aqueous cleavage of the Si-H bond of SiH-H on an edge of a ten-atom cage cut from silicon and capped with H, as on a (100) face (a cluster model of silicon) by HF2⁻, 3 additional explicit water molecules, 1 M etchant, associative mechanism by ωB97M-V/SMD//B3LYP-D4 (remark: this method missed its lab check) -> electronic energy of the reactant complex relative to the separated reactants -22.3 kJ/mol, electronic energy of the intermediate relative to the separated reactants (adduct) -3.5 kJ/mol, electronic energy of the second transition state relative to the separated reactants (Si-H breaks and H transfer) 37.3 kJ/mol, electronic energy of the product complex relative to the separated reactants -88.7 kJ/mol
the aqueous oxidation of the Si-B bond of SiH2(OH)-BH3⁻ (a cluster model of boron-doped silicon) by H2O2, 3 further explicit waters, etchant at 1 mol/L, one-step oxidation by ωB97M-V/SMD//B3LYP-D4 (remark: this method missed its lab check) -> electronic energy of the reactant complex relative to the separated reactants -37.5 kJ/mol, electronic energy of the product complex relative to the separated reactants -533.7 kJ/mol
wet-etch step in which aqueous F⁻ together with NH4⁺ breaks the Si-Ge bond of SiH2(GeH3)-GeH3 (cluster model for SiGe), extra explicit H2O: 3, etchant: 1 mol/L, preassociated, pathway: direct, no adduct by ωB97M-V/SMD//B3LYP-D4 (remark: this method missed its lab check) -> electronic energy of the reactant complex relative to the separated reactants -27.3 kJ/mol, electronic energy of the first intermediate relative to the separated reactants (with the bond broken and a new group on the center) 13.9 kJ/mol, electronic energy of the second intermediate relative to the separated reactants (with the bond broken and a new group on the center) 12.7 kJ/mol, electronic energy of the third transition state relative to the separated reactants (H transfer) 36.1 kJ/mol, electronic energy of the product complex relative to the separated reactants -69.9 kJ/mol
aqueous-phase Si–Br cleavage through HF attack on a SiH(SiH3)2–Br cluster representing silicon after halogen etching, 3 additional explicit water molecules, 1 M etchant, direct pathway without adduct formation by ωB97M-V/SMD//B3LYP-D4 (remark: this method missed its lab check) -> electronic energy of the reactant complex relative to the separated reactants -22.2 kJ/mol, electronic energy of the transition state relative to the separated reactants (Si-F forms, Si-Br breaks and 2 H transfers) -18.2 kJ/mol, electronic energy of the product complex relative to the separated reactants -75.1 kJ/mol